DFT results

(314̄4) TB in TaN (WC structure) | DFT (r2SCAN) (remark: a lower structure may exist) | minimum N–N separation: 2.44 angstrom | nearest-neighbor N-Ta distance (shortest): 2.07 angstrom | minimum Ta–Ta separation: 2.64 angstrom